the reaction of Sn(NH$_{2}$)Cl$_{3}$ with NH$_{3}$ to form Sn(NH$_{2}$)$_{2}$Cl$_{2}$ and HCl in the gas phase was studied in transition-state theory with Eckart tunneling on r2SCAN-D4//ωB97X-D3(BJ) (remark: the same calculation in ωB97M-V missed its lab check on rates), where its log10 of the rate constant in cm³ molecule⁻¹ s⁻¹ (100 °C, high-pressure limit) equals -19.4, its log10 of the rate constant in cm³ molecule⁻¹ s⁻¹ (200 °C, high-pressure limit) equals -17.7, its log10 of the rate constant in cm³ molecule⁻¹ s⁻¹ (300 °C, high-pressure limit) equals -16.8 and its log10 of the rate constant in cm³ molecule⁻¹ s⁻¹ (400 °C, high-pressure limit) equals -16.3.